Compound & Space group & System & Theory & Result \\
\hline
Zr2B & R-3m & - & r²SCAN+rVV10 & V/N 17 A^3/atom \\
Al$_{2}$C$_{3}$Ti$_{5}$ & R-3m & dilute Pb impurity & r²SCAN & Pb solution enthalpy -0.68 eV; heat of solution of lead at its solubility limit -0.34 eV; Pb solute misfit volume ΔV 4.7 Å³ \\